Simulation summary

Q: What does HSE06 give for LaBiHf2O7 in P3121?
A: The calculated band gap Eg is 4.9 eV.